- rhenium monosilicide (P213, no. 198): r²SCAN theoretical density 13.13 g/cc, E_coh 6.40 eV/atom, DOS at E_F 0.617 per eV per atom; vs observed: density = 13.04 g/cm³ (X-ray)